First-principles data

| Crystal | Space group | measured | Theory | Remark | Result |
|---|---|---|---|---|---|
| orthorhombic NiGaSn | Cmce | - | DFT (r2SCAN) | - | calculated bandgap 0.0 eV |
| PbZrO4 | P2/c | - | DFT (r2SCAN) | - | self-trapping energy of the electron polaron 0.23 eV; self-trapped electron level depth 1.20 eV; electron self-trapping energy at a metal or metalloid site 0.23 eV |
| orthorhombic Gd$_{3}$AlO$_{6}$ (221) surface | Cmc2$_{1}$ | - | DFT (r2SCAN) | may be polar | surface energy σ 1.3 J m⁻² |
| monoclinic SrGe(PO$_{4}$)$_{2}$ | C2/c | - | hybrid DFT (HSE06) | - | calculated minimum direct band gap 6.71 eV; calculated E$_{g}$^SOC 6.50 eV |
| monoclinic AgCd$_{2}$ScSe$_{2}$S$_{2}$ | Cm | - | r2SCAN+rVV10 | - | ΔH$_{f}$ -1.0 eV/atom |
| tetragonal VBe$_{8}$Sn$_{3}$Si$_{4}$P$_{16}$ | I$\bar{4}$ | - | HSEsol | - | total magnetic moment per atom 0.0 μ_B/atom |
| B1 yttrium nitride | - | formation enthalpy -71.5 kcal/mol, or -1.55 eV/atom (fcc, 298 K) | r2SCANh | - | ΔH$_{f}$ -2.0 eV/atom |
| orthorhombic NaCuZrSe$_{3}$ | Pnma | - | DFT (r2SCAN) | - | Debye average elastic wave velocity (v$_{m}$) 1.96 km s⁻¹; maximum speed of sound in any direction 4.74 km s⁻¹; lowest elastic wave velocity along any direction 0.97 km s⁻¹; longitudinal acoustic impedance of the polycrystalline aggregate 17.7 MRayl; Cahill minimum thermal conductivity κ$_{min}$ at room temperature 0.48 W m⁻¹ K⁻¹ |